HSE06+MBD gives monoclinic As$_2$TeS$_2$ in #12 (scheme: MBD, parts: chains) an inter-chain binding energy per unit length at the HSE06+MBD level of 239 meV/Å. HSE06+MBD predicts that β-tellurium monoiodide (scheme: MBD, parts: chains) has an inter-chain binding energy per unit length at the HSE06+MBD level of 155 meV/Å.